Calculated properties

According to B3LYP, BiSbSTe2 (Pm) has a computed band gap of 1.0 eV.
At the PBE0 level, InScN2 (P3m1) (P3m1 order with 50% unlike pairs) (remark: doubtful: it includes the strain energy of another functional's geometry) shows an energy relative to the P3m1 order with 25% unlike pairs of 8.364 meV/atom.